r²SCAN gives Y1 Zr1 (Pbcm) an enthalpy of formation of 0.1 eV atom⁻¹.